First-principles data

Mn3Co in Pm-3m, Ir substituting for Co, 1 in 8
functional: MACE-MPA-0 (machine-learned potential)
substitution energy: -0.35 eV

cubic perovskite BaMoO<sub>3</sub> in Pm-3m, #221
functional: r²SCAN+rVV10
D(E) averaged from about 0.4 eV below to about 0.4 eV above E<sub>F</sub>: 0.377 states/eV per atom